Calculated properties

PBE run on Ta2Nb2CN3 (P3m1) finished: ΔE_f = -1.0 eV atom⁻¹
PET-MAD-S 1.6 (machine-learned potential) run on CaGeSi (Cm), zinc at the silicon position, 1 out of 12 finished: ΔE_sub = 0.8 eV
r2SCAN+D4 run on cadmium(II) chloride (R-3m), 2D slab, 2-layer slab finished: electron affinity = 3.9 eV
PBE run on Cd3Se2Te (P3m1) finished: unit cell dimension a = 4.486 Å, unit-cell parameter c = 10.98 Å